DFT results

1. triclinic Si4B28O29S14 (P1): r²SCAN+rVV10 net spin moment 0.00 μB per atom
2. hexagonal K3Mo2O7Br (P63/mmc): r²SCAN+rVV10 net spin moment 0.00 μB per atom